Simulation summary

Q: What does rev-vdW-DF2 give for the reaction Ni(dmap)2* → Ni(CH3N(CH3)CHCH(CH3)O)(dmap)* + H* on Ni/Si-terminated NiSi(111) precovered with 2.6 N(CH3)2 per nm² (1.54 nm² cell, dmap: 1-dimethylamino-2-propoxide) (remark: the layer rearranges into a higher form than its reference, and a lower one may exist)?
A: The C-H distance in the transition state (breaking bond) is 2.05 Å, the magnitude of the transition state's imaginary frequency (rigid slab) is 532 cm-1, the net Bader charge on the adsorbate in the transition state is -2.13 e and the zero-point correction to the forward barrier is -0.22 eV.

Q: What does DD-RSH-CAM give for Ni on Al's site in Al7BN8 (space group Cm) (an ordered alloy, on the 4b site with 4 N neighbours at a mean 1.90 Å)?
A: The distance from the Ni atom to its nearest neighbour, N (charge -1) is 1.98 Å, the displacement of the Ni atom from the lattice site (charge -1) is 0.09 Å, the distance from the Ni atom to its nearest neighbour, N (charge -2) is 2.02 Å and the displacement of the Ni atom from the lattice site (charge -2) is 0.26 Å.

Task: estimate the PBEsol on HSE06 geometries result for a molybdenum substitutional on gallium in monoclinic Ga2O3 (charge +1, spin 1, on the Ga site with 6 O at a mean 2.00 Å, about C1 symmetry, nucleus: Ga with 6 O at 1.92 to 2.08 Å, 3.09 Å from the atom with the most spin).
Answer: quadrupole coupling eQVzz/h of ⁶⁹Ga 12.2 MHz and net spin on the atom (in its Voronoi cell) 0.015 electrons

Q: What does HSE06 ΔSCF on r2SCAN+rVV10 geometries give for an O atom (bonded to C, and to Zr of the surface) of intact adsorbed acetone on hydroxylated (-111) surface of monoclinic ZrO2 with 4.5 bridging OH groups per nm² (surface coverage 0.75 nm⁻²) (remark: its lab check passed, but had no case like this; a bond of the surface opens)?
A: The core-level O 1s binding energy (from the vacuum level of the adsorbate-free surface, calibrated to one measured line) is 535.22 eV and the core-level O 1s binding-energy shift (relative to the substrate's own line) is 0.59 eV.

Task: estimate the rev-vdW-DF2 result for a bilayer of ZrSSe (Se-Zr-S from the bottom) on ZrS2 in AbC BcA stacking (sites lettered from the bottom, anions in capitals, strained to a common lattice) (remark: not checked against measurements; sensitive to the choice of valence shells).
Answer: energy relative to AbC AbC stacking 31.87 meV per unit cell and interlayer spacing between the facing atomic planes 3.112 Å

Q: What does PBEsol on HSE06 geometries give for an yttrium substitutional on aluminum adjacent to a zinc substitutional on aluminum in corundum (Al2O3) (charge 0, spin 1/2, about C1 symmetry, nucleus: Zn with 5 O at 1.90 to 2.24 Å, part of the defect, 2.42 Å from the atom with the most spin) (remark: the isotropic part lacks core polarization)?
A: The isotropic ⁶⁷Zn hyperfine coupling a is -10.2 MHz and the axial ⁶⁷Zn hyperfine coupling b (A∥ = a + 2b) is -5.44 MHz.

Q: What does r2SCAN+rVV10 give for Pd_2 on clean RuAl(110) (lowest-energy structure found, unreacted with the surface) (remark: this method missed its lab check; the program warned about an electronic state; the slab's magnetism may be an artefact; this method wrongly makes the bulk metal magnetic)?
A: The energy per atom relative to the bulk metal is 0.09 eV.

Task: estimate the PBEsol ΔSCF on HSE06 geometries result for a Hf atom (bonded to 6 O at 2.05 to 2.25 Å; 2.2 Å from the defect's centre; 4.1 Å into the monoclinic HfO2 from the interface) at an O vacancy (charge +1; spin moment 1 μB; 5.9 Å into the monoclinic HfO2 from the interface) in a stack of monoclinic-phase (001) HfO2 on top of a-SiO2 (remark: atoms' shifts narrowly missed their lab check; one small model of the interface; includes a move of the unpaired electrons, which photoemission may not show; the frozen core made Hf's shifts 21% too large in test molecules).
Answer: final-state (screening) part of the Hf 4f shift (relative to the mean line inside the monoclinic HfO2 without the defect) -0.29 eV

Q: What does LAK on r2SCAN geometries give for an O atom (bonded to 3 Ga; 2.79 Å from the defect) at interstitial H (charge -1; as a hydroxyl; nearest metals Ga at 2.4 Å, Ga at 2.5 Å, In at 2.6 Å, Ga at 3.0 Å and Ga at 3.1 Å) in indium gallium oxide (amorphous, 1 In per 5 Ga) (remark: such values missed their lab check; a learned potential made the glass; metals trap two of the electrons, and in HSE06 such forms are almost never as stable as charge +1)?
A: The quadrupole coupling C_Q of ¹⁷O is 5.74 MHz.

Q: What does rev-vdW-DF2 give for the reaction Ru(C2H5)Cp(CO)2* → Ru(C2H5)Cp(CO)* + CO* on Ru(10-15) precovered with 1.8 (Cp) per nm² (supercell area of 1.69 nm²) (remark: this method missed its lab check on clean surfaces' barriers; it binds differently on the clean surface)?
A: The energy of the transition state less that on the clean surface, both relative to the gas is 0.08 eV.

Q: What does rev-vdW-DF2 give for the reaction Rh(acac)(cod)* → Rh(acac)* + cod* on Rh(111) precovered with 4.5 C2H5 per nm² (1.57 nm² cell, acac: acetylacetonate, cod: 1,5-cyclooctadiene) (remark: this method missed its lab check on clean surfaces' barriers; the clean surface's value is doubtful; it binds differently on the clean surface)?
A: The energy of the transition state less that on the clean surface, both relative to the gas is 2.85 eV.

Task: estimate the r2SCAN result for an O atom (bonded to 2 Ga and 1 Zn; 3.09 Å from the defect) at interstitial H (charge -1; as H on metal; nearest metals Ga at 1.6 Å, Ga at 2.7 Å, Ga at 3.2 Å, Ga at 3.2 Å and Zn at 3.4 Å) in gallium zinc oxide (amorphous, 5 Ga per 1 Zn) (remark: not checked against measurements; a learned potential made the glass; usually not the lowest form at this charge; includes a lasting rearrangement of the glass; without the cell's charged background, about 0.2 eV higher per unit of positive charge; with the core hole its sign may differ).
Answer: initial-state O 1s binding-energy shift (relative to its element's mean in the defect-free film) 0.09 eV and initial-state O 1s binding-energy shift (relative to the same atom without the defect) -0.21 eV

Task: estimate the RPBE//rev-vdW-DF2 result for the reaction (Cp)* → cyclo[CCHCHCHCH]* + H* on Si-terminated PtSi(011) (axes b < a < c) precovered with 15.8 Si per nm² (supercell area of 1.58 nm²) (remark: not checked against measurements; the surface itself rearranges; the layer rearranges into a higher form than its reference, and a lower one may exist; an adsorbed state may be short-lived; the layer rearranges into a lower form than its reference; the search may have missed a lower arrangement of the layer).
Answer: reaction energy (each species adsorbed separately) -0.15 eV

Task: estimate the harmonic transition-state theory on RPBE//rev-vdW-DF2 result for BH3* dissociation into BH2* + H* on the Ir(111) surface at an acac coverage of 3.1 nm⁻² (1.61 nm² cell, acac: acetylacetonate) (remark: an adsorbed state may be short-lived; the layer has a lower arrangement that the search missed; the search may have missed a lower arrangement of the layer; no saddle was found on the path; further bonds break past the saddle).
Answer: log10 of the forward rate constant in s⁻¹ (200 °C) 7.6, log10 of the forward rate constant in s⁻¹ (300 °C) 8.7 and log10 of the forward rate constant in s⁻¹ (400 °C) 9.5

Task: estimate the r2SCAN+rVV10 result for t-phase Hf0.75Zr0.25O2 (P42/nmc) with 12.5% Sc (cation-site basis) and 3.12% compensating O vacancies (O-site basis) (fully relaxed Hf21Zr7Sc4O62 supercell, one special quasi-random structure) (remark: not checked against measurements).
Answer: mean optical permittivity 4.80

Q: What does binary-encounter-Bethe (BEB) theory on G0W0 levels//ωB97X-D3(BJ) give for gaseous SiH3(NCO) (name: (isocyanato)silane) (remark: this method missed its lab check)?
A: The peak total electron-impact ionization cross section is 8.65 Å².